Zn5S3Se2 (C2) was studied in HSEsol, where its calculated smallest direct gap equals 2.868 eV. Within PBEsol, a monoclinic Sc3In2N5(100) slab (C2/m) (film 18.6 angstroms in thickness) is found to have an ionization energy of 3.8 eV. Within r2SCAN, Cs3TaO8 (I-42m) is found to have a bulk modulus of 31 GPa. Within PBE+D3(BJ), a freestanding sheet of trigonal GeSSe (P3m1) (1-layer slab) is found to have a cleavage energy of 0.4 J/m². Within PBE, a neutral Sc-site vacancy in hexagonal ScRuP (P-62m) (27-atom supercell) is found to have a density of states within about 0.4 eV of the Fermi level of 0.357 states/eV per atom. a rhombohedral SiSn(0001) slab (R-3m) (H-passivated thin film, t = 20.6 Å) was studied in LDA, where its ionization energy equals 4.6 eV. a trigonal MgZn2Te3(11-20) slab (P3m1) (film 6.7 angstroms in thickness) was studied in r2SCAN+rVV10, where its ionization energy equals 5.6 eV. Within PBE, the (001) surface of rock-salt TiN (Fm-3m) (10.6 Å film) is found to have a surface energy of 1.2 J/m². a hcp Cu(0001) slab (film 6.3 angstroms in thickness) was studied in vdW-DF-cx (remark: doubtful), where its density of states within about 0.2 eV of the Fermi level equals 0.358 states/eV per atom. monoclinic AlNbO4 (P21) was studied in r2SCAN, where its volume equals 10 Å³ per atom. Within GLLB-SC, monoclinic Ge3SnSi2N8 (Pm) is found to have an electron effective mass of 0.31 electron masses. Within PET-OMat-S (machine-learned potential), monoclinic InGaAl2Se5S (Pm) is found to have a volume of 27 Å³ per atom. The (111) surface of awaruite (Ni3Fe) (film 6.0 angstroms in thickness) was studied in PW91, where its density of states within about 0.2 eV of the Fermi level equals 0.961 states/eV per atom and its largest spin moment on one atom equals 2.912 μB. Neutral C at an interstitial site in tetragonal MnCoPt3Ni3 (P-4m2) (32-atom supercell) was studied in LDA, where its density of states within about 0.4 eV of the Fermi level equals 1.270 states/eV per atom, its spin polarisation near the Fermi level equals 39.22 % and its largest spin moment on one atom equals 2.852 μB. trigonal Fe3CoPtNi (P3m1) was studied in LDA, where its density of states within about 0.4 eV of the Fermi level equals 0.989 states/eV per atom, its spin polarisation near the Fermi level equals -7.16 % and its largest spin moment on one atom equals 2.500 μB. A neutral C vacancy in rock-salt TiC (Fm-3m) (32-atom cell) was studied in PBEsol, where its mean outward shift of the defect site's first shell of neighbours equals 0.078 Å and its largest shift of a host atom equals 0.078 Å. monoclinic GeBiSbTe4 (P21/m) was studied in rev-vdW-DF2, where its hole mass (harmonic mean over directions) equals 0.067 m_e. Within PBEsol, a neutral H interstitial in AlN (F-43m) (54-atom cell) is found to have a largest shift of a host atom of 0.144 Å. Within SevenNet-0 (machine-learned potential), hexagonal TaNbC2 (P-6m2) is found to have a volume of 12 Å³ per atom. Within PBEsol, tetragonal In2AsP (P-4m2) is found to have a lattice constant a of 4.231 Å and a lattice constant c of 5.981 Å. Bi substituting for Si (site 2 of 3) in NbSiC2 (P3m1) (11.1% Bi) was studied in PBEsol, where its density of states within about 0.4 eV of the Fermi level equals 0.344 states/eV per atom. Within LDA, a freestanding sheet of MoS2 is found to have an ionization energy of 6.2 eV. hexagonal PtAs (P63/mmc) was studied in PBEsol, where its volume equals 18 Å³ per atom. A neutral Ti-site vacancy (site 1 of 2) in orthorhombic HfWTi2O8 (Cmm2) (24-atom supercell) was studied in PBEsol, where its net spin moment of the cell equals 0.002 μB and its largest spin moment on one atom equals 0.000 μB.